Simulation summary

Compound; Space group; Case; Theory; Result
Pd2Ni2AgIn5; P3m1, no. 156; -; r²SCAN; "unit cell dimension a 4.435 Å; c 10.88 Å"
Zr2TiS2Se4; P3m1; -; r²SCAN+D3(BJ); "unit cell dimension a 3.672 Å; c 18.02 Å"
Ca3PdGe3; Cmcm, no. 63; -; r²SCAN; "unit cell dimension a 4.265 Å; lattice parameter b 10.75 Å; c 13.71 Å"
Ta3MoSi2C6; P3m1; B substituting for C (site 5 of 6), 1 in 24; r²SCAN; "unit cell dimension a 3.233 Å; c 16.77 Å; mean dopant–neighbour distance over the 4 closest atoms 2.113 Å; relative change in volume per atom 0.366 %"
Ta4NbMo2C7; Cm, no. 8; tungsten substitutional on molybdenum (site 1 of 2), 1 in every 6 substituted; r²SCAN; "unit cell dimension a 10.44 Å; lattice parameter b 3.138 Å; c 9.411 Å; mean dopant–neighbour distance over the 6 closest atoms 2.203 Å; relative change in volume per atom 0.172 %"
Ta2Nb5V5; P2/m, no. 10; -; r²SCAN; "unit cell dimension a 5.594 Å; lattice parameter b 4.398 Å; c 7.890 Å; ρ 9.250 g/cm³; nearest-neighbor distance averaged over all atoms 2.706 Å; β (conventional cell) 90.63 °"
Ag3Cu2; R-3m, no. 166; magnesium substitutional on silver (next to 12 Ag), 1 in every 21 substituted; r²SCAN; "unit cell dimension a 2.802 Å; c 33.37 Å; mean dopant–neighbour distance over the 12 closest atoms 2.866 Å; relative change in volume per atom 0.022 %"
Ru2Ir2Co3; Cm, no. 8; -; GGA-PBEsol; "unit cell dimension a 4.557 Å; lattice parameter b 2.633 Å; c 14.70 Å; ρ 14.46 g/cm³; nearest-neighbor distance averaged over all atoms 2.540 Å; Ir–neighbour distance averaged over the 12 closest atoms 2.621 Å"
Sr2SnO4; Cmce, no. 64; tellurium substitutional on tin, 1 in every 4 substituted; r²SCAN; "unit cell dimension a 5.760 Å; lattice parameter b 12.55 Å; c 5.903 Å; mean dopant–neighbour distance over the 6 closest atoms 2.138 Å; relative change in volume per atom 2.503 %"
thortveitite-type Sc2Ge2O7; C2/m; S substituting for O (site 2 of 3), 1 in 21; HSE; "unit cell dimension a 6.461 Å; lattice parameter b 8.824 Å; c 4.993 Å; average distance from the impurity site to its closest neighbour 2.107 Å; relative change in volume per atom 2.056 %"
CaRuO4; I41/amd; Os substituting for Ru, 1 in 8; HSE; "unit cell dimension a 7.393 Å; c 6.540 Å; mean dopant–neighbour distance over the 4 closest atoms 1.776 Å; relative change in volume per atom 0.228 %"
Ir3Zn7; P-1, no. 2; mercury substitutional on zinc (site 4 of 4), 1 in every 21 substituted; r²SCAN; "unit cell dimension a 3.889 Å; lattice parameter b 5.308 Å; c 7.148 Å; mean dopant–neighbour distance over the 12 closest atoms 2.760 Å; relative change in volume per atom 1.700 %"